DFT results

Compound, Case, Functional, Remark, 0 K thermochemical threshold energy [eV]
gas-phase dissociative ionization e⁻ + GaMe2 → GaMe + CH3⁺ + 2 e⁻, -, PBE0-D3(BJ)//ωB97X-D3(BJ), not checked against measurements, 11.44
dissociative electron attachment to gas-phase PtCl producing Pt⁻ and Cl, -, CCSD(T)//ωB97X-D3(BJ), not checked against measurements, 1.13
the gas-phase ion-pair formation e⁻ + LaH(vinyl)2 → LaH(vinyl)⁺ + C2H3⁻ + e⁻, -, B2GP-PLYP-D3(BJ)//ωB97X-D3(BJ), not checked against measurements, 7.99
the gas-phase dissociative electron attachment e⁻ + SiBr(OMe)3 → SiBr(OMe)2⁻ + OCH3, -, B2GP-PLYP-D3(BJ)//ωB97X-D3(BJ), not checked against measurements, 3.06
reaction C2H5Cl(g) + e⁻ → CH2ClCH2(g) + H⁻(g), parent molecule: chloroethane, B2GP-PLYP-D3(BJ)//ωB97X-D3(BJ), not checked against measurements, 3.70
SiCl3⁻ + OH channel of dissociative attachment to SiCl3(OH) in the gas phase, -, ωB97M-V//ωB97X-D3(BJ), not checked against measurements, 2.53
the gas-phase dissociative electron attachment e⁻ + AsH2(SH) → AsH(SH)⁻ + H, -, ωB97M-V//ωB97X-D3(BJ), not checked against measurements, 1.50
gas-phase DEA reaction H2O + e⁻ → OH⁻ + H, -, CCSD(T)//ωB97X-D3(BJ), not checked against measurements, 3.26
gas-phase dissociative electron attachment e⁻ + TaCpCl4 → TaCl4⁻ + Cp, -, ωB97M-V//ωB97X-D3(BJ), not checked against measurements; a ground state's spin is unsure, 0.95
GaCl⁻ + OH channel of dissociative attachment to GaCl(OH) in the gas phase, -, r²SCAN-D4//ωB97X-D3(BJ), not checked against measurements, 1.86
formation of neutral Br and a weakly bound [GaBr2(thf)]⁻ fragment cluster by DEA to GaBr3(thf) in the gas phase, thf: tetrahydrofuran, ωB97M-V//ωB97X-D3(BJ), not checked against measurements, 1.06
gas-phase dissociative ionization e⁻ + MeCN → CH2CN⁺ + H + 2 e⁻, parent molecule: acetonitrile, r²SCAN-D4//ωB97X-D3(BJ), -, 14.24
gas-phase dissociative ionization e⁻ + Te(vinyl) → Te⁺ + C2H3 + 2 e⁻, -, PBE0-D3(BJ)//ωB97X-D3(BJ), not checked against measurements, 11.69
the gas-phase dissociative ionization e⁻ + RuH2(CO)2 → RuH2(CO) + CO⁺ + 2 e⁻, -, ωB97M-V//ωB97X-D3(BJ), not checked against measurements, 15.80
the gas-phase dissociative ionization e⁻ + TiCpBr3 → TiCpBr2 + Br⁺ + 2 e⁻, -, B2GP-PLYP-D3(BJ)//ωB97X-D3(BJ), not checked against measurements, 14.98
the gas-phase dissociative electron attachment e⁻ + Si(nPr) → Si⁻ + nPr, -, CCSD(T)//ωB97X-D3(BJ), not checked against measurements, 1.41